Computed values

crystal; space group; method; volume [Å³ per atom]
Lu₇AgGe₄O₂₀; No. 14; r²SCAN; 13.3